First-principles data

ωB97M-V/SMD//B3LYP-D4 with no outer waters predicts that aqueous [TeCl4(H2O)2] (octahedral, singlet) has a minimum tellurium–chlorine Wiberg bond index of 0.51, a largest Te–Cl Wiberg bond order of 0.77, a smallest WBI between Te and a coordinated water molecule of 0.14 and a Te–H₂O Wiberg bond order (highest value) of 0.15.